Simulation summary

| crystal | symmetry | theory | shear modulus of elasticity [GPa] | elastic modulus [GPa] |
|---|---|---|---|---|
| double perovskite TaLa2NaO6 | - | r2SCAN | 56 | 143 |
| AlCa2O3Br | P4/nmm | r2SCAN | 33 | 79 |
| W2Ba2N5 | C2/m | r²SCAN+rVV10 | 53 | 136 |
| Nb2TiC2 | R-3m | PBEsol | 120 | 308 |